{"compound": "tetragonal K₂HgO₂ (001) deposited on cubic Si (100)", "method": "r2SCAN+rVV10", "minimum atom–atom distance between film and substrate [Å]": 1.58, "interface dipole (ID) [eV]": -1.76}
{"compound": "face-centered cubic Ag (100) deposited on tetragonal ZnF₂ (110)", "method": "r2SCAN+rVV10", "minimum atom–atom distance between film and substrate [Å]": 2.52, "interface dipole (ID) [eV]": -0.774}
{"compound": "Fm-3m Al(111) on Pnma Ca2Si(001)", "method": "r2SCAN+rVV10", "minimum atom–atom distance between film and substrate [Å]": 2.51, "interface dipole (ID) [eV]": 1.43}
{"compound": "orthorhombic Nb₂B₃ (010) deposited on rhombohedral Bi₂Te₃ (0001)", "method": "r2SCAN+rVV10", "minimum atom–atom distance between film and substrate [Å]": 2.78, "interface dipole (ID) [eV]": -0.230}
{"compound": "tetragonal MnPd (110) deposited on trigonal Si₃N₄ (101̄0)", "method": "r2SCAN+rVV10", "minimum atom–atom distance between film and substrate [Å]": 1.99, "interface dipole (ID) [eV]": -0.504}
{"compound": "face-centered cubic Ag (100) deposited on orthorhombic Ta₅B₆ (010)", "method": "r2SCAN+rVV10", "minimum atom–atom distance between film and substrate [Å]": 2.12}
{"compound": "Pmmn RuB2(001) on Pbcn BiVO4(010)", "method": "r2SCAN+rVV10", "minimum atom–atom distance between film and substrate [Å]": 2.07, "interface dipole (ID) [eV]": -2.03}
{"compound": "NaCl-type NdSb (100) deposited on rhombohedral CuInO₂ (011̄2)", "method": "r2SCAN+rVV10", "minimum atom–atom distance between film and substrate [Å]": 2.50, "interface dipole (ID) [eV]": -0.198}
{"compound": "tetragonal CoPt (101) deposited on cubic PbTe (111)", "method": "r2SCAN+rVV10", "minimum atom–atom distance between film and substrate [Å]": 2.65, "interface dipole (ID) [eV]": 1.70}
{"compound": "cubic NiAl (111) deposited on cubic K₂Pt (111)", "method": "r2SCAN+rVV10", "minimum atom–atom distance between film and substrate [Å]": 2.44, "interface dipole (ID) [eV]": 3.21}
{"compound": "I4/mmm Rb2CaH4(001) on I-42d SiO2(001)", "method": "r2SCAN+rVV10", "minimum atom–atom distance between film and substrate [Å]": 1.47}
{"compound": "tetragonal Sn (110) deposited on tetragonal CuInS₂ (101)", "method": "r2SCAN+rVV10", "minimum atom–atom distance between film and substrate [Å]": 2.53, "interface dipole (ID) [eV]": -0.714}
{"compound": "cubic TiN (100) deposited on tetragonal Sr₃SiO₅ (101)", "method": "r2SCAN+rVV10", "minimum atom–atom distance between film and substrate [Å]": 1.82, "interface dipole (ID) [eV]": 1.06}
{"compound": "hexagonal Ti₂AlC (0001) deposited on cubic ZnS (110)", "method": "r2SCAN+rVV10", "minimum atom–atom distance between film and substrate [Å]": 2.42, "interface dipole (ID) [eV]": 0.697}
{"compound": "cubic VH₂ (111) deposited on 4H SiC (101̄0)", "method": "r2SCAN+rVV10", "minimum atom–atom distance between film and substrate [Å]": 2.05, "interface dipole (ID) [eV]": -0.160}
{"compound": "orthorhombic ScGe₂ (010) deposited on cubic SiGe (110)", "method": "r2SCAN+rVV10", "minimum atom–atom distance between film and substrate [Å]": 2.43, "interface dipole (ID) [eV]": 0.179}